Simulation summary

r²SCAN+rVV10 run on clean anatase TiO2(101) surface, N atom (bonded to 2 C and Si) of intact adsorbed SiH(NMe2)3, θ = 0.86 nm⁻² (remark: at best metastable, as a reacted form is lower) finished: bonded N–C distance = 1.45 angstrom, bonded N–Si distance = 1.70 angstrom, vertical distance above the highest heavy atom of the adsorbate-free surface = 2.9 angstrom